Simulation summary

According to r²SCAN+rVV10 shifted to the HSE06 gap, monoclinic Rb6BrF5 (space group C2/m) has a static refractive index n(0) of 1.49, a clamped-ion dielectric permittivity ε(∞) of 2.23, a refractive index at 589 nm of 1.50, a double refraction at long wavelengths of 0.003, a birefringence (λ = 589 nm) of 0.003 and an Abbe coefficient of 65.

At the r²SCAN+rVV10 shifted to the HSE06 gap level, orthorhombic MnSbS2Cl (space group Pnma) shows a static refractive index n(0) of 2.77, a clamped-ion dielectric permittivity ε(∞) of 7.70, a refractive index at 589 nm of 3.05, a double refraction at long wavelengths of 0.269, a birefringence (λ = 589 nm) of 0.379 and a direct absorption onset at α = 1 μm⁻¹ of 2.84 eV.

According to r²SCAN+U+rVV10 shifted to the HSE06 gap, TlInVBr6 (space group P-31c) has a static refractive index n(0) of 2.00, a clamped-ion dielectric permittivity ε(∞) of 3.99, a refractive index at 589 nm of 2.09, a double refraction at long wavelengths of 0.028, a birefringence (λ = 589 nm) of 0.063 and a direct absorption onset at α = 1 μm⁻¹ of 2.67 eV.

At the r²SCAN+rVV10 shifted to the HSE06 gap level, triclinic C3H4N3ORbS3 (space group P-1) shows a static refractive index n(0) of 1.97, a clamped-ion dielectric permittivity ε(∞) of 3.88, a refractive index at 589 nm of 2.07, a double refraction at long wavelengths of 0.516, a birefringence (λ = 589 nm) of 0.652 and an Abbe coefficient of 11.

According to r²SCAN+U shifted to the HSE06 gap, FeAlF6 (space group R-3) has a static refractive index n(0) of 1.47, a clamped-ion dielectric permittivity ε(∞) of 2.17, a refractive index at 589 nm of 1.49, a double refraction at long wavelengths of 0.003, a birefringence (λ = 589 nm) of 0.004 and an Abbe coefficient of 49.

At the r²SCAN+rVV10 shifted to the HSE06 gap level, C18H26 (space group P-1) shows a static refractive index n(0) of 1.72, a clamped-ion dielectric permittivity ε(∞) of 2.95, a refractive index at 589 nm of 1.75, a double refraction at long wavelengths of 0.239, a birefringence (λ = 589 nm) of 0.267 and an Abbe coefficient of 30.

According to r²SCAN shifted to the HSE06 gap + SOC, rhombohedral MgSb2Te4 (space group R-3m) has a static refractive index n(0) of 4.71, a clamped-ion dielectric permittivity ε(∞) of 22.2, a refractive index at 589 nm of 5.34, a double refraction at long wavelengths of 0.439, a birefringence (λ = 589 nm) of 0.389 and a direct absorption onset at α = 1 μm⁻¹ of 0.64 eV.

At the r²SCAN+rVV10 shifted to the HSE06 gap level, monoclinic Rb2AcNpTe4 (space group P2/m) shows a static refractive index n(0) of 2.37, a clamped-ion dielectric permittivity ε(∞) of 5.60, a refractive index at 589 nm of 2.63, a double refraction at long wavelengths of 0.182, a birefringence (λ = 589 nm) of 0.353 and a direct absorption onset at α = 1 μm⁻¹ of 2.34 eV.

According to r²SCAN+rVV10 shifted to the HSE06 gap, orthorhombic neptunium trichloride (NpCl3) (space group Cmcm) has a static refractive index n(0) of 1.96, a clamped-ion dielectric permittivity ε(∞) of 3.84, a refractive index at 589 nm of 2.00, a double refraction at long wavelengths of 0.118, a birefringence (λ = 589 nm) of 0.135 and an Abbe coefficient of 29.

According to r²SCAN+rVV10 shifted to the HSE06 gap, monoclinic Na2O2·8H2O (space group C2/c) has a static refractive index n(0) of 1.47, a clamped-ion dielectric permittivity ε(∞) of 2.15, a refractive index at 589 nm of 1.48, a double refraction at long wavelengths of 0.016, a birefringence (λ = 589 nm) of 0.016 and an Abbe coefficient of 75.

At the r²SCAN+rVV10 shifted to the HSE06 gap level, C15H10Cl2N2O2 (space group P-1) shows a static refractive index n(0) of 1.94, a clamped-ion dielectric permittivity ε(∞) of 3.76, a refractive index at 589 nm of 2.13, a double refraction at long wavelengths of 0.638, a birefringence (λ = 589 nm) of 0.980 and a direct absorption onset at α = 1 μm⁻¹ of 2.80 eV.

According to r²SCAN shifted to the HSE06 gap, monoclinic LaCm3(PO4)4 (space group Cm) has a static refractive index n(0) of 1.74, a clamped-ion dielectric permittivity ε(∞) of 3.04, a refractive index at 589 nm of 1.76, a double refraction at long wavelengths of 0.069, a birefringence (λ = 589 nm) of 0.071 and an Abbe coefficient of 75.

According to r²SCAN+rVV10 shifted to the HSE06 gap, monoclinic BaAg2SiTeSe3 (space group Cm) has a static refractive index n(0) of 2.63, a clamped-ion dielectric permittivity ε(∞) of 6.94, a refractive index at 589 nm of 2.91, a double refraction at long wavelengths of 0.238, a birefringence (λ = 589 nm) of 0.320 and a direct absorption onset at α = 1 μm⁻¹ of 2.36 eV.

According to r²SCAN+rVV10 shifted to the HSE06 gap, monoclinic Ga2AlTe3 (space group C2/m) has a static refractive index n(0) of 2.88, a clamped-ion dielectric permittivity ε(∞) of 8.29, a refractive index at 589 nm of 3.28, a double refraction at long wavelengths of 0.117, a birefringence (λ = 589 nm) of 0.190 and a direct absorption onset at α = 1 μm⁻¹ of 2.12 eV.

At the r²SCAN+rVV10 shifted to the HSE06 gap level, C21H13N3O2 (space group P-1) shows a static refractive index n(0) of 1.95, a clamped-ion dielectric permittivity ε(∞) of 3.82, a refractive index at 589 nm of 2.10, a double refraction at long wavelengths of 0.474, a birefringence (λ = 589 nm) of 0.679 and a direct absorption onset at α = 1 μm⁻¹ of 2.74 eV.

At the r²SCAN shifted to the HSE06 gap level, monoclinic Na2CdPd2O6 (space group C2/m) shows a static refractive index n(0) of 2.40, a clamped-ion dielectric permittivity ε(∞) of 5.75, a refractive index at 589 nm of 2.61, a double refraction at long wavelengths of 0.350, a birefringence (λ = 589 nm) of 0.466 and a direct absorption onset at α = 1 μm⁻¹ of 2.74 eV.

According to r²SCAN+U shifted to the HSE06 gap, orthorhombic Sr3Co2O5Cl2 (space group Imm2) has a static refractive index n(0) of 2.11, a clamped-ion dielectric permittivity ε(∞) of 4.45, a refractive index at 589 nm of 2.26, a double refraction at long wavelengths of 0.193, a birefringence (λ = 589 nm) of 0.303 and an Abbe coefficient of 7.0.

According to r²SCAN+rVV10 shifted to the HSE06 gap, CsRbBr2 (space group P4/mmm) has a static refractive index n(0) of 1.73, a clamped-ion dielectric permittivity ε(∞) of 2.99, a refractive index at 589 nm of 1.76, a double refraction at long wavelengths of 0.002, a birefringence (λ = 589 nm) of 0.002 and an Abbe coefficient of 38.

At the r²SCAN+rVV10 shifted to the HSE06 gap level, triclinic C2H6OSe (space group P-1) shows a static refractive index n(0) of 1.72, a clamped-ion dielectric permittivity ε(∞) of 2.97, a refractive index at 589 nm of 1.75, a double refraction at long wavelengths of 0.143, a birefringence (λ = 589 nm) of 0.155 and an Abbe coefficient of 41.

According to r²SCAN+rVV10 shifted to the HSE06 gap, monoclinic K2U2SnTe6 (space group C2/m) has a static refractive index n(0) of 2.97, a clamped-ion dielectric permittivity ε(∞) of 8.82, a refractive index at 589 nm of 1.62, a double refraction at long wavelengths of 1.015, a birefringence (λ = 589 nm) of 1.962 and a direct absorption onset at α = 1 μm⁻¹ of 1.42 eV.

According to r²SCAN+rVV10 shifted to the HSE06 gap, monoclinic Tl2CaPaTe4 (space group P2/m) has a static refractive index n(0) of 3.10, a clamped-ion dielectric permittivity ε(∞) of 9.59, a refractive index at 589 nm of 2.97, a double refraction at long wavelengths of 0.789, a birefringence (λ = 589 nm) of 0.741 and a direct absorption onset at α = 1 μm⁻¹ of 1.14 eV.

At the r²SCAN+rVV10 shifted to the HSE06 gap level, RbKBr2 (space group P4/mmm) shows a static refractive index n(0) of 1.60, a clamped-ion dielectric permittivity ε(∞) of 2.57, a refractive index at 589 nm of 1.63, a double refraction at long wavelengths of 0.000, a birefringence (λ = 589 nm) of 0.000 and an Abbe coefficient of 38.

According to r²SCAN+rVV10 shifted to the HSE06 gap, orthorhombic gold(I) iodide (AuI) (space group Cmme) has a static refractive index n(0) of 2.57, a clamped-ion dielectric permittivity ε(∞) of 6.61, a refractive index at 589 nm of 2.79, a double refraction at long wavelengths of 0.253, a birefringence (λ = 589 nm) of 0.277 and a direct absorption onset at α = 1 μm⁻¹ of 3.07 eV.

According to r²SCAN shifted to the HSE06 gap, triclinic LiEuP3O9 (space group P-1) has a static refractive index n(0) of 1.60, a clamped-ion dielectric permittivity ε(∞) of 2.57, a refractive index at 589 nm of 1.62, a double refraction at long wavelengths of 0.033, a birefringence (λ = 589 nm) of 0.034 and an Abbe coefficient of 58.